bare Mo(110), F atom (bonded to W, and to Mo of the surface; one of 3 alike) of intact adsorbed WF6, coverage 0.89 per nm²
functional: PBEsol ΔSCF on r²SCAN+rVV10 geometries
remark: not checked against measurements; partly dissociated, with a bond stretched by over 18%; at best metastable, as a reacted form is lower
F 1s core-electron binding energy shift (ΔCEBE) relative to F bound to W in an isolated WF₆ molecule once the adsorbate-free substrate's work function is added: -3.76 eV

alpha-quartz SiO₂, pair made of a zirconium-for-silicon substitution and fluorine in an interstitial position, charge -1, atom: F with 1 Zr at 2.01 Å and 3 O at 2.49 to 2.56 Å, part of the defect
functional: r²SCAN ΔSCF
remark: such values missed their lab check, which had only other elements
F 1s BE shift referenced to the fluorine-on-oxygen defect with charge +1: -7.75 eV
initial-state term of ΔEB(F 1s) (reference: F on the O site, defect charge +1): -7.02 eV
final-state relaxation contribution to the F 1s BE shift (reference: F on the O sublattice at charge +1): -0.73 eV